DFT results

r2SCAN meta-GGA run on Zr4Co4Ge7 (I4/mmm, tetragonal) finished: magnetic moment per atom = 0.00 Bohr magnetons per atom
r2SCAN meta-GGA run on SrLaCd (I4/mmm, tetragonal) finished: magnetic moment per atom = 0.00 Bohr magnetons per atom
r2SCAN meta-GGA run on Ti5SiSb2 (I4/mcm, tetragonal) finished: magnetic moment per atom = 0.00 Bohr magnetons per atom
r2SCAN meta-GGA run on Ca5Ge2Bi (I4/mcm, tetragonal) (remark: the magnetic order is undecided) finished: magnetic moment per atom = 0.12 Bohr magnetons per atom
r2SCAN meta-GGA run on Ti6Ge3As2 (Ibam, orthorhombic) finished: magnetic moment per atom = 0.00 Bohr magnetons per atom
r²SCAN+U run on Li2Fe3F8 (P-1) finished: magnetic moment per atom = 0.31 Bohr magnetons per atom
r2SCAN meta-GGA run on Sr3Ga2O6 (I4/mmm) finished: magnetic moment per atom = 0.00 Bohr magnetons per atom
r2SCAN meta-GGA run on Mg4PdGa2 (Cmmm, orthorhombic) finished: magnetic moment per atom = 0.00 Bohr magnetons per atom
r2SCAN meta-GGA run on Th2Pt3Al5 (Cmc21, orthorhombic) finished: magnetic moment per atom = 0.00 Bohr magnetons per atom
r2SCAN meta-GGA run on La6Mg23P (Fm-3m, cubic) finished: magnetic moment per atom = 0.00 Bohr magnetons per atom
r²SCANh run on HfVO4 (P2/c, monoclinic) (remark: the magnetic order is undecided) finished: magnetic moment per atom = 0.00 Bohr magnetons per atom
r2SCAN meta-GGA run on Li2PbMgO4 (I-4m2, tetragonal) finished: magnetic moment per atom = 0.00 Bohr magnetons per atom